DFT results

BaTiO3 (perovskite, 8 f.u.) with Y-for-Ti substitution (×1) and interstitial H (×1), lowest-energy config. found, stress σ = 0, s.g. P1 by r2SCAN+rVV10 (remark: not checked against measurements) => largest displacement of O from its ideal site 0.32 Å, mean bond length of H 0.975 Å, shortest bond of H 0.975 Å, effective coordination number of H 1
initial complex formed between AlH(CH3)(OH) and H2O in the gas phase before protolytic cleavage to AlH(OH)2 and CH4, in the singlet electronic state by ωB97X-D3(BJ) => entropy at 298 K and 1 bar relative to the separated reactants -133.7 J/(mol K), total Hirshfeld charge on the first reactant's atoms -0.24 e
the second transition state in the aqueous cleavage of the In-P bond of In(OH)2(H2O)-PH2 (a cluster model of InP) by acid hydrolysis with H3O⁺, 4 further explicit waters, etchant at 1 mol/L, hydrolysis; at this point: In-P breaks by B3LYP-D4/C-PCM => In-P distance (bond to the leaving group) 3.647 Å, magnitude of the imaginary frequency 54 cm-1
hydroxylated α-Al2O3(0001), with 15.3 bridging OH per nm², surface Al atom (bonded to 5 O; 1.4 Å below the adsorbate-free surface's top heavy atom; one of 2 alike) beside reacted MoCl5 (turned into Cl5HMoO (with OH from the slab, with no bond to the surface)), coverage 0.73 per nm² by r2SCAN on r2SCAN+rVV10 geometries (remark: other products may be lower) => Bader charge of Al (ground state) 2.50 e, Bader charge of Al (with the core hole, counting its charge) 2.96 e, range of the initial-state Al 2p3/2 shifts over the like atoms (highest less lowest) 0.08 eV